DFT results

According to r2SCAN+rVV10, I-42d CuInSe2(103) on I-42d AgAlSe2(103), fit 2 has a work of separation of 1.41 J/m², a shortest distance across of 2.41 Å and an interface dipole of -0.59 eV. According to r2SCAN+rVV10, the VN(001)/Co(0001) interface has a work of separation of 2.50 J/m², a work of adhesion (at most twice the metal's surface energy) of 2.50 J/m², a contact angle of 91 degrees and a spacing of 1.94 Å. At the r2SCAN+rVV10 level, Cmcm NbB(010)/F-43m AlAs(110) (remark: this method failed a lab check: work of separation) shows a work of separation of 2.89 J/m². According to r2SCAN+rVV10, P4/mmm NbRu(101)/Ia-3 Mg3P2(110) (remark: this method failed a lab check: work of separation) has a work of separation of 2.40 J/m². At the r2SCAN+rVV10 level, Fm-3m Co2MnSn(110) on P4mm BaTiO3(100) (remark: this method failed a lab check: work of separation) shows a work of separation of 1.44 J/m². At the r2SCAN+rVV10 level, TiAl(101) on B-ended ZrB2(0001) (aluminium diboride structure) (remark: this method failed its lab check) shows a work of separation of 5.65 J/m², a work of adhesion (at most twice the metal's surface energy) of 4.09 J/m² and a contact angle of 0 degrees. At the r2SCAN+rVV10 level, R-3c Zr3O(11-23)/Fm-3m TaC(100) shows a work of separation of 3.72 J/m², a shortest distance across of 2.24 Å and a contact potential of 0.18 eV. According to r2SCAN+rVV10, P21/c Ba2Bi2O5(011) on Fm-3m RbH(100) has a work of separation of 0.37 J/m², a shortest distance across of 2.67 Å and an interface dipole of 0.36 eV.